{"formula": "BaCrNiAs2", "sg": "I-4m2, tetragonal", "case": "neutral vacant barium site (VBa), vs. pure elements, 25 atoms/cell", "xc": "rVV10", "remark": "doubtful: it includes the strain energy of another functional's geometry", "E_form [eV]": 2.06}
{"formula": "Ti2IrGe2", "sg": "P4/mnc, tetragonal", "xc": "SOGGA", "remark": "doubtful: it includes the strain energy of another functional's geometry", "formation enthalpy [eV per atom]": -0.73}